HSE run on rhombohedral As3LaLi6 (R-3m, rhombohedral) finished: net moment = 0.00 μB per atom
r²SCAN run on Mg3ScO4 (Pm-3m) finished: net moment = 0.00 μB per atom
LDA run on Hf2Ti2N3Cl2 (P-3m1) finished: net moment = 0.00 μB per atom
HSE06+D3 run on trigonal GeMg4S6Sn (P-3m1, trigonal) finished: net moment = 0.00 μB per atom
r²SCAN run on MgRhIn4 (Pmma) finished: net moment = 0.00 μB per atom
HSE run on hexagonal BSe3Tl3 (P6_3/m, hexagonal) finished: net moment = 0.00 μB per atom
r2SCAN+D4 run on triclinic AlGa3Se3Te (P1, triclinic) finished: net moment = 0.00 μB per atom
r2SCAN+rVV10 run on rhombohedral GeSeSnTe (R3m, rhombohedral) finished: net moment = 0.00 μB per atom
r²SCAN run on trigonal C2Mg3N10Zr9 (P-3m1, trigonal) finished: net moment = 0.00 μB per atom
r²SCAN run on tetragonal GaMoZn2 (P4/mmm, tetragonal) (remark: the magnetic order is undecided) finished: net moment = 0.13 μB per atom
r²SCAN run on monoclinic Ru2ThY2 (C2/c, monoclinic) finished: net moment = 0.00 μB per atom
r2SCANh run on orthorhombic Cs2LiO4Ta (Pca2_1, orthorhombic) finished: net moment = 0.00 μB per atom
r²SCAN run on rhombohedral Al4C4Hf (R-3m, rhombohedral) finished: net moment = 0.00 μB per atom
r²SCAN run on hexagonal Bi3LaO13PbSi3 (P6_3, hexagonal) finished: net moment = 0.00 μB per atom
r2SCAN+rVV10 run on monoclinic NaSbSe2 (C2/c, monoclinic) finished: net moment = 0.00 μB per atom
r²SCAN run on rhombohedral CoIr3Ni2S8 (R-3m, rhombohedral) finished: net moment = 0.00 μB per atom
r²SCAN run on monoclinic BiMnNiO6Tl (Pc, monoclinic) finished: net moment = 0.50 μB per atom
r2SCAN+rVV10 run on rhombohedral Bi17Te2 (R-3m, rhombohedral) finished: net moment = 0.00 μB per atom
HSE06+D3 run on monoclinic Ga10O15Se2W (Pm, monoclinic) finished: net moment = 0.00 μB per atom
r²SCAN run on tetragonal Co2Fe4S2Sb5Sr2Ta5 (I-4m2, tetragonal) finished: net moment = 0.00 μB per atom
r2SCAN+rVV10 run on monoclinic InSe3Si (C2/m, monoclinic) finished: net moment = 0.00 μB per atom
r2SCANh run on CsZrTiNbO7 (P-1) finished: net moment = 0.00 μB per atom
r²SCAN run on hexagonal BaPd (P6_3/mmc, hexagonal) finished: net moment = 0.00 μB per atom
HSE run on tetragonal Be5Ge2N10Si3 (P-4m2, tetragonal) finished: net moment = 0.00 μB per atom
HSE run on tetragonal Pt2SSe (P-4m2, tetragonal) finished: net moment = 0.00 μB per atom
HSE run on orthorhombic AsCd2InS2 (Imm2, orthorhombic) finished: net moment = 0.00 μB per atom
r2SCAN+rVV10 run on orthorhombic ClF3 (Pnma, orthorhombic) finished: net moment = 0.00 μB per atom
GGA-PBEsol run on Mg5Zr2Sb4 (P-4m2) finished: net moment = 0.00 μB per atom
r²SCAN run on 15R-SZn finished: net moment = 0.00 μB per atom
r2SCAN+rVV10 run on trigonal CuScTe2 (P3m1, trigonal) finished: net moment = 0.00 μB per atom
HSE run on CuSiB6 (Cmce) finished: net moment = 0.00 μB per atom
r2SCAN0 run on GaSO3Cl2F (P-1) finished: net moment = 0.00 μB per atom